Calculated properties

crystal, symmetry, functional, remark, ω_max(Γ) [cm⁻¹]
ordered Cs0.5Rb0.5BrF, I4mm, PET-MAD-S 1.6 (machine-learned potential), without LO-TO splitting, 291